We ran r2SCAN on La₄S₃I (P6₃/mmc) and found that its density is 5.84 g/cm³, its energy above competing phases is 18 meV/atom, its cohesive energy is 5.37 eV/atom and its states at Fermi level is 0.71 per eV per atom.
When UNiOs₂ (P4/mmm) is calculated with r2SCAN, the density is 18.41 g/cm³, the energy above competing phases is 13 meV/atom, the cohesive energy is 6.78 eV/atom and the states at Fermi level is 0.67 per eV per atom.
We ran r2SCAN on BaHfN2 (P4/nmm) and found that its density is 7.96 g/cm³, its energy above competing phases is -115 meV/atom and its cohesive energy is 6.09 eV/atom.
When Ag2C6H3O4SBr·H2O (P21/c) is calculated with r²SCAN+rVV10, the density is 3.40 g/cm³, the energy above competing phases is 287 meV/atom and the cohesive energy is 4.58 eV/atom.
When NiRhGe2 (P21/m) is calculated with r2SCAN, the density is 8.86 g/cm³, the energy above competing phases is 3 meV/atom, the cohesive energy is 4.87 eV/atom and the states at Fermi level is 0.30 per eV per atom.
When SnSb₃ (R-3m) is calculated with r²SCAN+rVV10, the density is 6.72 g/cm³, the energy above competing phases is 4 meV/atom, the cohesive energy is 2.97 eV/atom and the states at Fermi level is 0.28 per eV per atom.
When Mg₈In (I4/mmm) is calculated with r2SCAN, the density is 2.54 g/cm³, the energy above competing phases is 10 meV/atom, the cohesive energy is 1.83 eV/atom and the states at Fermi level is 0.36 per eV per atom.
When RhCu₃ (I4/mmm) is calculated with r2SCAN, the density is 10.03 g/cm³, the energy above competing phases is 39 meV/atom, the cohesive energy is 4.24 eV/atom and the states at Fermi level is 0.50 per eV per atom.